1. methanol/Ta(110) adsorption system with a clean substrate surface, non-dissociative adsorption, θ = 0.81 nm⁻²: RPBE (remark: at best metastable, as a reacted form is lower in r2SCAN+rVV10) shortest bond from adsorbate O to surface Ta 2.49 Å
2. MeCHO adsorbed on bare θ-TaN(0001), ending in Ta, coverage 1.12 per nm², intact: rev-vdW-DF2 (remark: the surface is metastable, as it has a lower form) shortest bond from adsorbate O to surface Ta 2.12 Å
3. atomic O adsorbed on bare TaC(100), coverage 0.78 per nm²: vdW-DF2 (remark: a bond of the surface opens) shortest bond from adsorbate O to surface Ta 1.76 Å